Simulation summary

| crystal | case | functional | remark | Fermi-referenced W 4f7/2 XPS binding energy calibrated to a single measured peak [eV] | W 4f7/2 CLS relative to the substrate component [eV] | initial-state component of the W 4f7/2 binding energy shift with respect to the substrate line [eV] | final-state (screening) contribution to the W 4f7/2 binding energy shift from the substrate line [eV] |
|---|---|---|---|---|---|---|---|
| bare W(110) | surface W atom (bonded to 10 W, and to Sn of the adsorbate; level with the adsorbate-free surface's top heavy atom) beside reacted Sn(NMe2)4 (split into C4H12N2Sn (on W) and 2 × C2H6N (on W)), coverage 0.88 per nm² | r²SCAN ΔSCF on r²SCAN+rVV10 geometries | its lab check passed, but had no case like this; other products may be lower | 31.03 | -0.36 | -0.26 | -0.10 |